Simulation summary

Task: estimate the RPBE on rescaled rev-vdW-DF2 geometries result for outward diffusive transport of P at the mixed Ni–Si termination of NiSi(111) (with b < a < c, P loading of 1.3 atoms/nm², from the most stable site in the first 2.15 Å beneath the surface out to the most stable surface site) (remark: not checked against measurements; metastable, as a structure with a displaced host atom lies over 1 eV lower; the saddle leads to a state with a displaced host atom; not the effective barrier, as the route passes a lower minimum that would trap the atom).
Answer: energy of the saddle point relative to the starting site (without zero-point energy) 0.03 eV

Task: estimate the rev-vdW-DF2 result for F migration toward the Sc-terminated (010) face of ScSi from below (axes c < a < b, the most weakly bound atom of an adsorbed layer of 10.3 F atoms/nm² (6 per cell), with the others left on the surface, from its most stable site up to 2.15 Å deep to that on the surface) (remark: not checked against measurements; metastable, as a structure with another adatom moved lies lower; the saddle leads to a state with another adatom moved; not the effective barrier, as the route passes a lower minimum that would trap the atom).
Answer: energy of the saddle point relative to the starting site (without zero-point energy) 0.11 eV

Q: What does r²SCAN+rVV10 on rescaled rev-vdW-DF2 geometries give for inward hopping of O at the Ru (10-10) facet (initial state: most stable subsurface site down to 2.15 Å, final state: most stable site 2.15–4.3 Å deep, moving atom: the most weakly adsorbed of 3 O per cell (4.3 nm⁻²), others remain adsorbed) (remark: not checked against measurements; not the effective barrier, as the route passes a lower minimum that would trap the atom)?
A: The energy of the saddle point relative to the starting site (without zero-point energy) is 2.07 eV.

Q: What does rev-vdW-DF2 give for outward diffusion of O at the Si-terminated tetragonal MoSi2(112) surface (the most weakly bound atom of an adsorbed layer of 4.8 O atoms/nm² (4 per cell), with the others left on the surface, from its most stable site up to 2.15 Å deep to that on the surface) (remark: not checked against measurements; a lower route may have been missed; not the effective barrier, as the route passes a lower minimum that would trap the atom)?
A: The energy of the saddle point relative to the starting site (without zero-point energy) is 0.35 eV.

Q: What does r²SCAN+rVV10 on rescaled rev-vdW-DF2 geometries give for outward diffusion of P at the TiN(100) surface (1.4 P nm⁻², emergence from the most stable subsurface site (2.15–4.3 Å deep) to the most stable surface site) (remark: not checked against measurements; metastable, as a structure with a displaced host atom lies over 1 eV lower; the saddle leads to a state with a displaced host atom; not the effective barrier, as the route passes a lower minimum that would trap the atom)?
A: The energy of the saddle point relative to the starting site (without zero-point energy) is 0.48 eV.

Task: estimate the RPBE on rescaled rev-vdW-DF2 geometries result for outward diffusion of N at the Si-terminated ZrSi2(021) surface (axes c < a < b, the most weakly bound atom of an adsorbed layer of 9.8 N atoms/nm² (6 per cell), with the others left on the surface, from its most stable site up to 2.58 Å deep to that on the surface) (remark: not checked against measurements; the layer reconstructs the surface, and other reconstructions may be lower; metastable, as a structure with one of the layer's atoms under the surface lies lower; not the effective barrier, as the route passes a lower minimum that would trap the atom).
Answer: energy of the saddle point relative to the starting site (without zero-point energy) 0.28 eV

Task: estimate the r²SCAN+rVV10 on rescaled rev-vdW-DF2 geometries result for outward diffusive transport of N at the mixed Co–Si termination of CoSi(100) (weakest-bound of 4 N adatoms per supercell (5.1 atoms/nm²), from its preferred site 2.15 to 4.3 Å below the surface to its preferred subsurface site in the top 2.15 Å, others still adsorbed) (remark: not checked against measurements; the slab may have a lower magnetic state; the saddle leads to a state with another adatom moved; not the effective barrier, as the route passes a lower minimum that would trap the atom).
Answer: energy of the saddle point relative to the starting site (without zero-point energy) 1.02 eV

Q: What does RPBE on rescaled rev-vdW-DF2 geometries give for outward diffusion of Cl at the Ti(0001) surface (1.9 Cl atoms/nm², from its most stable site 2.15 to 4.3 Å deep to that up to 2.15 Å deep) (remark: not checked against measurements; magnetic, but relaxed without spin; a whole plane shifted sideways, so it may depend on the slab's size; not the effective barrier, as the route passes a lower minimum that would trap the atom)?
A: The energy of the saddle point relative to the starting site (without zero-point energy) is 1.69 eV.

Task: estimate the r²SCAN+rVV10 on rescaled rev-vdW-DF2 geometries result for F out-diffusion at the Ir(111) surface (the most weakly bound atom of an adsorbed layer of 5.2 F atoms/nm² (3 per cell), with the others left on the surface, from its most stable site 2.15 to 4.3 Å deep to that on the surface) (remark: not checked against measurements; metastable, as a structure with a displaced host atom lies over 1 eV lower; the saddle leads to a state with a displaced host atom; the saddle leads to a state with another adatom moved; not the effective barrier, as the route passes a lower minimum that would trap the atom).
Answer: energy of the saddle point relative to the starting site (without zero-point energy) -0.01 eV

Task: estimate the RPBE on rescaled rev-vdW-DF2 geometries result for outward diffusion of P at the Al/Sc-terminated Al3Sc(111) surface (1.1 P atoms/nm², from its most stable site 2.15 to 4.3 Å deep to that up to 2.15 Å deep) (remark: not checked against measurements; a host atom moved far off its site; metastable, as a structure with a displaced host atom lies over 1 eV lower; the saddle leads to a state with a displaced host atom; not the effective barrier, as the route passes a lower minimum that would trap the atom).
Answer: energy of the saddle point relative to the starting site (without zero-point energy) 0.29 eV

Task: estimate the BEEF-vdW on rescaled rev-vdW-DF2 geometries result for outward diffusion of N at the Al/Rh-terminated RhAl(110) surface (1.3 N atoms/nm², from its most stable site 2.15 to 4.3 Å deep to that up to 2.15 Å deep) (remark: not checked against measurements; not the effective barrier, as the route passes a lower minimum that would trap the atom).
Answer: energy of the saddle point relative to the starting site (without zero-point energy) 0.31 eV

Task: estimate the rev-vdW-DF2 result for near-surface N out-diffusion in tetragonal WSi2(112) (Si-terminated) (1.2 N nm⁻², initial state: lowest-energy site 2.15–4.3 Å deep, final state: lowest-energy site ≤ 2.15 Å deep) (remark: not checked against measurements; not the effective barrier, as the route passes a lower minimum that would trap the atom).
Answer: energy of the saddle point relative to the starting site (without zero-point energy) 0.42 eV

Q: What does BEEF-vdW on rescaled rev-vdW-DF2 geometries give for inward diffusion of N on Si/Ti-terminated TiSi2 (C54) (131) (axes a < b < c, 1.4 N atoms/nm², from its most stable site up to 2.15 Å deep to that 2.15 to 4.3 Å deep) (remark: not checked against measurements; not the effective barrier, as the route passes a lower minimum that would trap the atom)?
A: The energy of the saddle point relative to the starting site (without zero-point energy) is 1.40 eV.

Q: What does rev-vdW-DF2 give for N migration toward the Al-terminated (110) face of Al3Ti from below (subsurface (up to 2.15 Å deep) → surface, most stable site of each, for the weakest-bound N at 10.0 atoms/nm² (7/cell), others still adsorbed) (remark: not checked against measurements; the layer reconstructs the surface, and other reconstructions may be lower; a whole plane shifted sideways, so it may depend on the slab's size; metastable, as a structure with a displaced host atom lies lower; the highest saddle may be that of a move along the surface; the saddle leads to a state with a displaced host atom; not the effective barrier, as the route passes a lower minimum that would trap the atom)?
A: The energy of the saddle point relative to the starting site (without zero-point energy) is 1.25 eV.

Q: What does rev-vdW-DF2 give for migration of the O atom deeper into NbSi2 at its Si-terminated (10-12) surface (1.0 O atoms/nm², from the lowest-energy site within 2.15 Å below the surface to the lowest-energy site at a depth of 2.15–4.3 Å) (remark: not checked against measurements; a lower route may have been missed; not the effective barrier, as the route passes a lower minimum that would trap the atom)?
A: The energy of the saddle point relative to the starting site (without zero-point energy) is 1.37 eV.

Task: estimate the BEEF-vdW on rescaled rev-vdW-DF2 geometries result for inward diffusion of C at the Ru/Si-terminated CsCl-type RuSi(110) surface (1.4 C atoms/nm², from its most stable site up to 2.15 Å deep to that 2.15 to 4.3 Å deep) (remark: not checked against measurements; not the effective barrier, as the route passes a lower minimum that would trap the atom).
Answer: energy of the saddle point relative to the starting site (without zero-point energy) 1.98 eV